DFT results

[scalar-relativistic LDA] isolated neutral Re–Tl atom pair, lowest-lying state found, measured from the free-atom dissociation limit (remark: not checked against measurements; lacks spin-orbit coupling, which matters here): two-body interaction energy at 1.2 Å separation = 139.6 eV, two-body interaction energy at 1.3 Å separation = 91.32 eV, two-body interaction energy at 1.4 Å separation = 60.23 eV, two-body interaction energy at 1.5 Å separation = 39.50 eV, two-body interaction energy at 1.6 Å separation = 25.41 eV, two-body interaction energy at 1.8 Å separation = 9.618 eV
[scalar-relativistic PBE0] isolated neutral Tc–Re atom pair, lowest-lying state found, measured from the free-atom dissociation limit (remark: not checked against measurements; lacks spin-orbit coupling, which matters here): two-body interaction energy at 1.1 Å separation = 132.0 eV, two-body interaction energy at 1.2 Å separation = 77.80 eV, two-body interaction energy at 1.3 Å separation = 44.44 eV, two-body interaction energy at 1.4 Å separation = 24.13 eV, two-body interaction energy at 1.5 Å separation = 11.98 eV, two-body interaction energy at 1.6 Å separation = 4.834 eV